Simulation summary

ZrScTi2Ni8Al4 [I4/mmm] was studied in PBEsol, where its E_f equals -0.64 eV atom⁻¹.
Within HSE06, orthorhombic Au3Cu4CoRu [Imm2] (remark: doubtful: it includes the strain energy of another functional's geometry) is found to have an E_f of 0.09 eV atom⁻¹.
orthorhombic MnCuSrSe3 [Cmcm] was studied in PBEsol, where its E_f equals -0.84 eV atom⁻¹.
Within MACE-MPA-0 (machine-learned potential), ZnCdSn2O6 [R3] is found to have an E_f of -1.61 eV atom⁻¹.